DFT results

Ni7GaAs2 (I4/mmm) / r²SCAN / mean interband contribution to Im ε between 800 and 2500 nm 47.2 / mean absorption cross section per unit volume of a small sphere in water at wavelengths from 700 to 1350 nm 3.7 μm² per μm³ / mean absorption cross section per unit volume of a small sphere in water at wavelengths from 400 to 700 nm 20.8 μm² per μm³
PdRhNb6 (P4/mmm, No. 123) / r²SCAN / mean interband contribution to Im ε between 800 and 2500 nm 62.6 / mean absorption cross section per unit volume of a small sphere in water at wavelengths from 700 to 1350 nm 2.1 μm² per μm³ / mean absorption cross section per unit volume of a small sphere in water at wavelengths from 400 to 700 nm 8.5 μm² per μm³
TiPdGe (P-62m) / r²SCAN / mean interband contribution to Im ε between 800 and 2500 nm 37.6 / mean absorption cross section per unit volume of a small sphere in water at wavelengths from 700 to 1350 nm 4.2 μm² per μm³ / mean absorption cross section per unit volume of a small sphere in water at wavelengths from 400 to 700 nm 14.5 μm² per μm³
Zr2Se3 (C2/m, No. 12) / r²SCAN / mean interband contribution to Im ε between 800 and 2500 nm 15.1 / mean absorption cross section per unit volume of a small sphere in water at wavelengths from 700 to 1350 nm 13.2 μm² per μm³ / mean absorption cross section per unit volume of a small sphere in water at wavelengths from 400 to 700 nm 19.9 μm² per μm³
Ni6MgY12 (Im-3, No. 204) / r²SCAN / mean interband contribution to Im ε between 800 and 2500 nm 41.0 / mean absorption cross section per unit volume of a small sphere in water at wavelengths from 700 to 1350 nm 5.5 μm² per μm³ / mean absorption cross section per unit volume of a small sphere in water at wavelengths from 400 to 700 nm 18.3 μm² per μm³
Ag3Sc (Pmmn, No. 59) / r²SCAN / mean interband contribution to Im ε between 800 and 2500 nm 29.0 / mean absorption cross section per unit volume of a small sphere in water at wavelengths from 700 to 1350 nm 6.3 μm² per μm³ / mean absorption cross section per unit volume of a small sphere in water at wavelengths from 400 to 700 nm 24.6 μm² per μm³
Rh12Er2Ge7 (P-6, No. 174) / r²SCAN / mean interband contribution to Im ε between 800 and 2500 nm 46.8 / mean absorption cross section per unit volume of a small sphere in water at wavelengths from 700 to 1350 nm 4.1 μm² per μm³ / mean absorption cross section per unit volume of a small sphere in water at wavelengths from 400 to 700 nm 16.3 μm² per μm³
Mn2LaSi2 (I4/mmm, No. 139) / r²SCAN / mean interband contribution to Im ε between 800 and 2500 nm 18.6 / mean absorption cross section per unit volume of a small sphere in water at wavelengths from 700 to 1350 nm 4.2 μm² per μm³ / mean absorption cross section per unit volume of a small sphere in water at wavelengths from 400 to 700 nm 12.6 μm² per μm³
Ti4HfTe10 (P-3m1, No. 164) / r2SCAN+rVV10 / mean interband contribution to Im ε between 800 and 2500 nm 20.2 / mean absorption cross section per unit volume of a small sphere in water at wavelengths from 700 to 1350 nm 5.6 μm² per μm³ / mean absorption cross section per unit volume of a small sphere in water at wavelengths from 400 to 700 nm 15.9 μm² per μm³
Fe9Lu2Tm (R-3m, No. 166) / r²SCAN / mean interband contribution to Im ε between 800 and 2500 nm 40.2 / mean absorption cross section per unit volume of a small sphere in water at wavelengths from 700 to 1350 nm 4.8 μm² per μm³ / mean absorption cross section per unit volume of a small sphere in water at wavelengths from 400 to 700 nm 15.3 μm² per μm³
Ni3Ca (R-3m, No. 166) / r²SCAN / mean interband contribution to Im ε between 800 and 2500 nm 42.7 / mean absorption cross section per unit volume of a small sphere in water at wavelengths from 700 to 1350 nm 4.9 μm² per μm³ / mean absorption cross section per unit volume of a small sphere in water at wavelengths from 400 to 700 nm 19.7 μm² per μm³
AlV (Cmmm, No. 65) / r²SCAN / mean interband contribution to Im ε between 800 and 2500 nm 24.0 / mean absorption cross section per unit volume of a small sphere in water at wavelengths from 700 to 1350 nm 3.8 μm² per μm³ / mean absorption cross section per unit volume of a small sphere in water at wavelengths from 400 to 700 nm 10.8 μm² per μm³
Al16Ni3Sc4 (P4/mmm, No. 123) / r²SCAN / mean interband contribution to Im ε between 800 and 2500 nm 35.6 / mean absorption cross section per unit volume of a small sphere in water at wavelengths from 700 to 1350 nm 4.4 μm² per μm³ / mean absorption cross section per unit volume of a small sphere in water at wavelengths from 400 to 700 nm 11.6 μm² per μm³
Zr3SiC (Cmcm, No. 63) / r²SCAN / mean interband contribution to Im ε between 800 and 2500 nm 20.4 / mean absorption cross section per unit volume of a small sphere in water at wavelengths from 700 to 1350 nm 6.98 μm² per μm³ / mean absorption cross section per unit volume of a small sphere in water at wavelengths from 400 to 700 nm 14.4 μm² per μm³
Hf6CN2 (P-31m, No. 162) / r²SCAN / mean interband contribution to Im ε between 800 and 2500 nm 18.8 / mean absorption cross section per unit volume of a small sphere in water at wavelengths from 700 to 1350 nm 9.7 μm² per μm³ / mean absorption cross section per unit volume of a small sphere in water at wavelengths from 400 to 700 nm 16.0 μm² per μm³
Sc4CoGe8 (Pmm2) / r²SCAN / mean interband contribution to Im ε between 800 and 2500 nm 41.5 / mean absorption cross section per unit volume of a small sphere in water at wavelengths from 700 to 1350 nm 5.8 μm² per μm³ / mean absorption cross section per unit volume of a small sphere in water at wavelengths from 400 to 700 nm 12.9 μm² per μm³